Computed values

Formula	Space group	System	Functional	Remark	Result
LiMnTe2	I-42d	-	r²SCAN	-	theoretical density 4.32 g/cm3; cohesive energy E<sub>c</sub> 2.95 eV/atom; total density of states (TDOS) at E<sub>F</sub> 0.404 per eV per atom
Sc<sub>3</sub>ON<sub>2</sub>	P6<sub>3</sub>/mmc	-	r²SCAN	-	elastic shear modulus 123 GPa; Young's modulus 306 GPa
BaCaSiO4	Pnma	(111) surface	r²SCAN	-	surface energy γ 0.8 J/m²
Bi3SbS6	P21/m	(001) surface	r2SCAN+rVV10	-	surface energy γ 0.3 J/m²
MgSi<sub>2</sub>O<sub>5</sub>	Pbcn	-	PBE0	-	net magnetic moment μ 0.0 μB per atom
Ra<sub>2</sub>Hf<sub>6</sub>N<sub>9</sub>(1 0 0) surface	P2<sub>1</sub>/c	-	r²SCAN	-	workfunction 2.7 eV
InO(NO<sub>3</sub>)	Aem2	-	rev-vdW-DF2	-	net magnetic moment μ 0.0 μB per atom
Pd6AuAl	Cmcm	-	r²SCAN	-	net magnetic moment μ 0.0 μB per atom
Cr2B	Fddd	(012) surface	r²SCAN	-	surface energy γ 3.3 J/m²
Sc<sub>15</sub>Hf<sub>7</sub>Al<sub>13</sub>C<sub>28</sub>	R3	-	r²SCAN	-	elastic shear modulus 123 GPa; Young's modulus 299 GPa
Sn<sub>5</sub>GeO<sub>12</sub>(0 1 0) surface	Pmmm	-	r2SCAN+rVV10	-	surface energy γ 1.2 J/m²
Mg<sub>3</sub>Be<sub>8</sub>Al<sub>6</sub>Ge<sub>2</sub>N<sub>16</sub>	C2/m	-	r²SCAN	-	E<sub>form</sub> -1.1 eV/atom
Al4Mo2O9	P-3c1	carriers: electrons	HSE06 with spin-orbit coupling where it matters, over all directions	without spin-orbit coupling	electron band mass 4.55 m_e
Ag2Sc2ZrO6	C2/m	-	r²SCAN	-	net magnetic moment μ 0.0 μB per atom
Mg<sub>2</sub>SnI<sub>6</sub>	P-31m	-	r2SCAN+rVV10	-	theoretical density 4.65 g/cm3; energy relative to competing phases 12 meV/atom; cohesive energy E<sub>c</sub> 2.73 eV/atom
ZrMnGe	P-62m	-	r²SCAN	-	elastic shear modulus 80 GPa; Young's modulus 196 GPa